Computed values

Calculations on the reaction O-H* + Hf(OMe)4 → O-Hf(OMe)3* + MeOH (first ligand exchange) on α-cristobalite SiO$_2$(101) with 4.9 Q3 silanols (single Si-OH) per nm² (slab model with a 1.63 nm² lateral cell) with r²SCAN+rVV10 yield a Bader atomic charge Q(H) of the reacting atom in the transition-state structure of 0.63 e and a Bader atomic charge Q(Hf) of the reacting atom in the transition-state structure of 2.69 e.
Calculations on the reaction N-H* + Mo(NtBu)2(NMe2)2 → N-Mo(NtBu)2(NMe2)* + HNMe2 (Mo(NtBu)2(NMe2)2 = bis(tert-butylimido)bis(dimethylamido)molybdenum) at a full inhibitor layer of acetic acid (bound by AcOH + NH2* → C2H3O2* + NH3; 4.3 per nm²) on amorphous Si3N4 with 4.3 NH2 and 4.3 NH per nm² (1.16 nm² cell) with r²SCAN+rVV10 (remark: an unconfirmed saddle; one patch of a glass that a learned potential made; the slab has a lower form) yield a Bader atomic charge of the H atom taking part in the reaction, at the transition state of 0.45 e and a Bader atomic charge of the Mo atom taking part in the reaction, at the transition state of 2.23 e.
Calculations on the reaction O-H* + HfCl4 → O-HfCl3* + HCl (first ligand exchange) on monoclinic HfO$_2$(001) ALD starting surface with 7.6 bridging hydroxyls (OH) per nm² (slab model with a 1.06 nm² lateral cell) with r²SCAN+rVV10 (remark: the saddle covers only a later part of the step) yield a Bader atomic charge Q(H) of the reacting atom in the transition-state structure of 0.46 e, a Bader atomic charge Q(Hf) of the reacting atom in the transition-state structure of 2.58 e and a Bader atomic charge Q(Cl) of the reacting atom in the transition-state structure of -0.52 e.